Formula  Symmetry  Case  Theory  Result  observed
HgIn₄As₄Se  R3m  -  r²SCAN  lowest zone-center optical phonon frequency (negative if imaginary) 20.88 cm^-1  -
ZnCN2  R-3m  -  PET-OMat-S (machine-learned potential)  lowest zone-center optical phonon frequency (negative if imaginary) 154.4 cm^-1  -
Y₆C₃Se₂S  C2/m  +1.5% (001) biaxial strain  PET-MAD-S 1.6 (machine-learned potential)  lowest zone-center optical phonon frequency (negative if imaginary) 117.6 cm^-1  -
ScCu₄ZnAl₂  P4/mmm  -  HSE  lowest zone-center optical phonon frequency (negative if imaginary) 44.85 cm^-1  -
Sb₄AlN₅  I-4m2  -  r²SCAN  lowest zone-center optical phonon frequency (negative if imaginary) -318.1 cm^-1  -
Na₂LiAg₃C₆  R32  +0.75% strain applied along the [11-20] axis  r²SCAN  lowest zone-center optical phonon frequency (negative if imaginary) 36.17 cm^-1; ε∞ (isotropic average) 3.571; direction-averaged n(0) 1.890  -
MgBePb₂P₄  I-4  -  PET-OMAD-S (machine-learned potential)  lowest zone-center optical phonon frequency (negative if imaginary) 62.30 cm^-1  -
Mn2B2Si  Cmmm  -1.6% biaxial strain in the (001) plane  r²SCAN  lowest zone-center optical phonon frequency (negative if imaginary) 196.6 cm^-1  -
MgHg₂ZnSe₄  R3m  -  r²SCAN  lowest zone-center optical phonon frequency (negative if imaginary) 19.54 cm^-1  -
LaCuS₂  R-3m  -  GGA-PBEsol  lowest zone-center optical phonon frequency (negative if imaginary) 63.74 cm^-1  -
SrGeSSe  P4/mmm  -  DFT-LDA  lowest zone-center optical phonon frequency (negative if imaginary) -181.5 cm^-1  -
Ba2ReH7  Cm  +1.6% biaxial strain in the (001) plane  GGA-PBEsol  lowest zone-center optical phonon frequency (negative if imaginary) -66.03 cm^-1; ε∞ (isotropic average) 4.689; direction-averaged n(0) 2.165  -
Ga₃Al₃P₄Sb₂  Pmm2  -  PET-MAD-S 1.6 (machine-learned potential)  lowest zone-center optical phonon frequency (negative if imaginary) 53.62 cm^-1; Tr(κL)/3 at 300 K 19.49 W m-1 K-1; average κL at 300 K (isotopically pure) 19.87 W m-1 K-1  -
La3AuS6  P-1  -3.6% biaxial strain in the (001) plane, other dimensions held  HSE  lowest zone-center optical phonon frequency (negative if imaginary) 29.92 cm^-1  -
Ga₂Al₂P₃Sb  R3m  -  HSE  lowest zone-center optical phonon frequency (negative if imaginary) 52.90 cm^-1  -
SrPb₅Te₆  C2/m  fixed SrSn₅Te₆ cell  GGA-PBEsol  lowest zone-center optical phonon frequency (negative if imaginary) 33.66 cm^-1  -
SrPt₂Al  R-3m  -  GGA-PBEsol  lowest zone-center optical phonon frequency (negative if imaginary) 85.69 cm^-1; ρph(300 K) in the ab plane 9.061 μΩ·cm; ρc (phonon-limited, 300 K) 38.50 μΩ·cm; e-ph coupling constant 0.279; 300 K electron mean free path 12.72 nm  -
Li₂GaAlSe₄  I-42m  -  GGA-PBEsol  lowest zone-center optical phonon frequency (negative if imaginary) 76.71 cm^-1; ε∞ (isotropic average) 5.615; direction-averaged n(0) 2.370  -
LaLuCu2O2Se2  P4mm  -  r²SCAN  lowest zone-center optical phonon frequency (negative if imaginary) 47.99 cm^-1  -
RaSrF2  R-3m  -  HSE  lowest zone-center optical phonon frequency (negative if imaginary) 67.71 cm^-1  -
MnHfF₆  R-3  -  AM05  lowest zone-center optical phonon frequency (negative if imaginary) -33.45 cm^-1  -
ordered HgSe₀.₇₅Te₀.₂₅  R3m  -1.2% (11-20) biaxial strain  GGA-PBEsol  lowest zone-center optical phonon frequency (negative if imaginary) 15.99 cm^-1  -
SrLaAg2Ga2  P-3m1  -  SevenNet-0 (machine-learned potential)  lowest zone-center optical phonon frequency (negative if imaginary) 45.60 cm^-1  -
Sc₂IrCu  Fm-3m  +2.4% (110) biaxial strain  MACE-MPA-0 (machine-learned potential)  lowest zone-center optical phonon frequency (negative if imaginary) 58.31 cm^-1  -
Pd₂Au₃In₃  P-62m  -  PET-OMat-S (machine-learned potential)  lowest zone-center optical phonon frequency (negative if imaginary) 35.74 cm^-1  -
B-vanadium(V) oxide  C2/c  +3% (010) biaxial strain  GGA-PBEsol  lowest zone-center optical phonon frequency (negative if imaginary) 82.79 cm^-1; ε∞ (isotropic average) 8.793; direction-averaged n(0) 2.965  unstrained V2O5 (Pmmn): electronic permittivity = 4, refractive index = 2.42
MoAl  P4/mmm  -  SevenNet-0 (machine-learned potential)  lowest zone-center optical phonon frequency (negative if imaginary) 113.8 cm^-1  -
HfTi2S6  P-31m  -0.5% biaxial strain in the (0001) plane  PET-MAD-S 1.6+D3(BJ) (machine-learned potential)  lowest zone-center optical phonon frequency (negative if imaginary) 79.72 cm^-1  -
CsRb₅Au₂Br₄  C2/m  -  GGA-PBEsol  lowest zone-center optical phonon frequency (negative if imaginary) 31.51 cm^-1; ε∞ (isotropic average) 2.990; direction-averaged n(0) 1.729  -
Hg3Al3Sb3SO2  Cm  -  r²SCAN  lowest zone-center optical phonon frequency (negative if imaginary) 27.61 cm^-1  -
YScAl4  F-43m  -  MACE-MPA-0 (machine-learned potential)  lowest zone-center optical phonon frequency (negative if imaginary) 145.1 cm^-1  -
Sn₂PbGeSe₂Te₂  Pm  +0.8% (001) biaxial strain  rVV10  lowest zone-center optical phonon frequency (negative if imaginary) 18.24 cm^-1  -